DFT results

Within r2SCAN, GaAlO3 (space group R32, no. 155) is found to have a magnetic moment of 0.0 Bohr magnetons per atom. half-Heusler YPtSb was studied in r2SCAN, where its magnetic moment equals 0.0 Bohr magnetons per atom. CsHgCl3 (space group P3_121, no. 152) was studied in r²SCAN+rVV10, where its magnetic moment equals 0.0 Bohr magnetons per atom. Within r2SCAN, ScNbO4 (space group I41md) is found to have a magnetic moment of 0.0 Bohr magnetons per atom.